| Compound | Space group | Theory | Calculated energy gap [eV] |
|---|---|---|---|
| Ag2HgGeSe2S2 | C2 | HSE06 | 0.93 |